compound, space group, theory, remark, "E_mix (ref. In₃SbSe₂ and In₃SbS₂, both I4/mmm) [meV per atom]"
In₆Sb₂Se₃S, Amm2, r2SCAN, doubtful: the cell and its end members may not have kept one structure, 1.059